At the r2SCAN meta-GGA level, La2 O6 Sn1 Zn1 in R$\bar{3}$ shows a Zn NQCC (absolute value) of 4.07 MHz, a position of the highest-frequency peak in the zinc NQR spectrum of 1.22 MHz, a principal EFG component V$_{zz}$ at the Sn site of 2.04 ×10²¹ V/m², an EFG asymmetry parameter η at the Sn site of 0.00, a principal EFG component V$_{zz}$ at the O site of 5.21 ×10²¹ V/m² and an EFG asymmetry parameter η at the O site of 0.34.
At the r2SCAN meta-GGA level, Rh4 Sn3 Y1 in R$\bar{3}$m shows a 5p orbital population per Sn atom (occupied states) of 2.6 and an occupied Sn 5p band center relative to the Fermi level of -4.07 eV.
According to r2SCAN meta-GGA, Mo4 V5 W2 in C2/m has a Fermi-level density of states g(E$_F$) in the presence of SOC of 0.71 per eV per atom.
At the r2SCAN meta-GGA level, Sr2MgGa4Al3 in P-4m2 shows a formation energy of -0.41 eV per atom.
According to HSE06 hybrid DFT, Nb2 O9 Ra3 Zn1 in P$\bar{3}$m1 has a calculated bandgap energy of 4.35 eV.
At the r2SCAN meta-GGA level, O5 Pa1 Tc1 in C2/c shows a T$_C$ of 192 K, a mean-field ordering temperature of 275 K, a Weiss temperature of 275 K and a total magnon bandwidth W$_{mag}$ of 118 meV.
At the r2SCAN+U level, CaCoTeO6 in C2 shows a shear modulus G of 60.4 GPa, a Young's modulus of 155 GPa, a ν of 0.28, a ρ of 4.87 g/cc, a K of 108 GPa and a universal anisotropic index of 0.83.
According to HSE06 hybrid DFT, Cs3OsO5 in Cmcm has a calculated bandgap energy of 1.47 eV.